Calculated properties

Q: What does DFT-HSE06 give for an Os$_\text{Si}$ center in alpha-quartz silicon(IV) oxide (P3$_2$21) (charge +1, spin 1/2, about C2 symmetry, nucleus: Si with 4 O at 1.60 to 1.62 Å, 5.56 Å from the atom with the most spin, mean of 2 alike) (remark: the isotropic part lacks core polarization)?
A: The ²⁹Si isotropic hyperfine coupling constant is -0.30 MHz and the A$_{dip}$(²⁹Si) (A∥ = A$_{iso}$ + 2A_dip) is -0.12 MHz.

Q: What does HSE06 on r2SCAN geometries give for a Ga atom (bonded to 4 O; 2.46 Å from the defect) at interstitial H (charge +1; as a hydroxyl; nearest metals Ga at 2.5 Å, In at 2.5 Å, In at 2.5 Å, Zn at 2.7 Å and In at 3.3 Å) in amorphous 4:1:1 indium-gallium-zinc oxide (remark: such values missed their lab check; a learned potential made the glass)?
A: The C_Q(⁷¹Ga) is 9.7 MHz.